r2SCAN+rVV10 run on isolated Na adatom on a 1T-ZrS₂ monolayer (remark: may depend on the cell and k-mesh) finished: nearest-neighbor S distance at the lowest-energy site = 2.74 Å, adsorption height at the most stable site, measured from the clean surface's topmost atom = 1.74 Å, atoms-in-molecules (AIM) charge at the lowest-energy site = 0.90 e, Hirshfeld spin moment (absolute value) of the adsorbed atom at its global-minimum adsorption site = 0.00 Bohr magnetons
r2SCAN+rVV10 run on single Sn adatom on a WS₂ monolayer finished: nearest-neighbor S distance at the lowest-energy site = 2.56 Å, adsorption height at the most stable site, measured from the clean surface's topmost atom = 2.55 Å, atoms-in-molecules (AIM) charge at the lowest-energy site = 0.27 e, Hirshfeld spin moment (absolute value) of the adsorbed atom at its global-minimum adsorption site = 1.40 Bohr magnetons